DFT results

V4N3(100) surface (space group No. 139), t_film = 4.0 Å / HISS / work function: 3.5 eV